Simulation summary

Ce2NiGa12 in P4/nbm was studied in DFT (r2SCAN), where its distance between nearest gallium atoms equals 2.44 angstrom, its NN Ni–Ga separation equals 2.48 angstrom and its NN Ce–Ga separation equals 3.16 angstrom.
B5BaF3O7 in Cmc2_1 was studied in DFT (r2SCAN), where its NN B–O separation equals 1.35 angstrom, its NN B–F separation equals 1.41 angstrom and its NN Ba–F separation equals 2.62 angstrom.
Sc2Te3 in P2_1/m was studied in r²SCAN+rVV10, where its NN Sc–Te separation equals 2.83 angstrom.
Within DFT (r2SCAN), GaGeZr4 in I422 is found to have a NN Ga–Ge separation of 2.71 angstrom and a NN Zr–Ga separation of 2.87 angstrom.
Within r²SCAN+rVV10, NaUSb2S6 in R3 is found to have a NN Sb–S separation of 2.56 angstrom, a NN U–S separation of 2.63 angstrom and a NN Na–S separation of 2.74 angstrom.
AgMg2Zr2 in I4/mmm was studied in DFT (r2SCAN), where its NN Mg–Ag separation equals 2.86 angstrom and its distance between nearest zirconium atoms equals 3.14 angstrom.
AgLaO8Se2 in P-1 was studied in DFT (r2SCAN), where its NN Se–O separation equals 1.63 angstrom, its NN La–O separation equals 2.42 angstrom and its NN Ag–O separation equals 2.46 angstrom.
Within DFT (r2SCAN), BaPtSnGe2 in I4mm is found to have a NN Pt–Ge separation of 2.55 angstrom, a NN Pt–Sn separation of 2.71 angstrom and a NN Ba–Ge separation of 3.50 angstrom.